Formula  System  Theory  Remark  Result
O-vacancy complex with 2 N in place of 2 neighboring O, near the interface between amorphous SiO2 and the amorphous InGaZnO4 beneath it  depth in a-SiO2 = 0.3 Å, relative to interface 1  r²SCAN  one site in one model; one charge is only metastable; involves a charge at which two N have bonded as N2 or its anion; the defect moves or rebonds away from this site; includes a wider rearrangement of the stack; an unsure charge correction; the same calculation in HSE06 missed its lab check  +6/+4 trap level above the valence band edge of amorphous InGaZnO4 -0.01 eV; +5/+4 trap level above the valence band edge of amorphous InGaZnO4 -0.16 eV; +3/+2 trap level above the valence band edge of amorphous InGaZnO4 2.30 eV
Ga vacancy with 2 added H near the amorphous Al2O3/amorphous InGaZnO4 interface  depth in a-InGaZnO4 = 2.2 Å, relative to interface 1  r²SCAN  one site in one model; the glass itself may hold the carrier; the passivant doesn't stay bonded at the defect; includes a wider rearrangement of the stack; an unsure charge correction; the same calculation in HSE06 missed its lab check  +5/+1 trap level above the valence band edge of amorphous InGaZnO4 0.16 eV; +1/-1 trap level above the valence band edge of amorphous InGaZnO4 0.59 eV